DFT results

1. CdMg5Te6 (space group C2), Al substituting for Mg (site 3 of 3), 1 in 15: GGA-PBE (remark: doubtful: it includes the strain energy of another functional's geometry) substitution energy 1.32 eV
2. ordered In0.5Ga0.25Al0.25As (space group R3m, No. 160), Si_Ga center, 1 in 4: DFT-LDA (remark: doubtful: it includes the strain energy of another functional's geometry) substitution energy 1.20 eV
3. ordered YGa0.5Al0.5N2 (space group P2/m, No. 10), Ti_Ga center, 1 in 4: PET-OMAD-S+D3(BJ) (machine-learned potential) substitution energy -3.11 eV
4. zirconium tin sulfide (ZrSnS4) (space group Imma, No. 74), P_S center (next to 1 Sn and 2 Zr), 1 in 16: DFT-LDA substitution energy 2.30 eV
5. ZrTe2 (zirconium ditelluride) (space group P-3m1, No. 164), I_Te center, under -0.75% of biaxial strain in the (0001) plane, 1 in 18: DFT-LDA (remark: doubtful: it includes the strain energy of another functional's geometry) substitution energy -0.93 eV
6. rutile-type vanadium(II) fluoride, H_F center, under +0.5% of biaxial strain in the (001) plane, 1 in 16: GGA-PBEsol substitution energy 4.05 eV
7. intermetallic CaAu2Cd (space group Fm-3m, No. 225), Ag_Au center, 1 in 16: PET-OMat-S (machine-learned potential) substitution energy 0.59 eV
8. ordered Ga0.75Al0.25Sb (space group P3m1, No. 156), As_Sb center (site 1 of 4), 1 in 16: GGA-PBE substitution energy -0.19 eV